{"formula": "cubic AgIrDy₂", "sg": "Fm-3m, cubic", "xc": "PBEsol", "bulk resistivity at room temperature [micro-ohm cm]": 15}
{"formula": "C15 CaAl2", "sg": "Fd-3m", "xc": "r²SCAN", "bulk resistivity at room temperature [micro-ohm cm]": 10}
{"formula": "orthorhombic Au₂Ag₈CaK", "sg": "Pmmm, orthorhombic", "xc": "r²SCAN", "bulk resistivity at room temperature [micro-ohm cm]": 9}
{"formula": "Cu3Ti-type SnCu₃", "experiment": "SnCu3 (phase not stated): resistivity 8.93 μΩ cm (298 K)", "xc": "r²SCAN", "bulk resistivity at room temperature [micro-ohm cm]": 6}